According to RPBE//rev-vdW-DF2, adsorbed SiH<sub>4</sub> reacting with adsorbed I to give adsorbed SiH<sub>3</sub> plus adsorbed HI on the Si-terminated (10-12) surface of NbSi<sub>2</sub> precovered with 5.2 I per nm² (1.53 nm² cell) (remark: not checked against measurements; the layer rearranges into a higher form than its reference, and a lower one may exist; an adsorbed state may be short-lived) has a reaction energy with each species adsorbed separately of 0.50 eV.

At the optB88-vdW//rev-vdW-DF2 level, H loss from adsorbed Mo(NH)I<sub>3</sub> to give MoNI<sub>3</sub>* and H* on β-Mo<sub>2</sub>N(001) with Mo/N termination (remark: this method puts whole depositions too far uphill; the program warned about an electronic state) shows a reaction energy with each species adsorbed separately of -0.19 eV.

At the r²SCAN+rVV10//rev-vdW-DF2 level, surface decomposition of CH<sub>3</sub>NH<sub>2</sub>* to CH<sub>2</sub>NH<sub>2</sub>* + H* on the Al termination of NiAl(100) (remark: not checked against measurements) shows a reaction energy with each species adsorbed separately of -0.64 eV.

According to optB88-vdW//rev-vdW-DF2, the reaction HCHO* → CH2* + O* on Rh(111) precovered with 1.9 (MeCp) per nm² (1.57 nm² cell) (remark: not checked against measurements) has a reaction energy with each species adsorbed separately of -0.16 eV.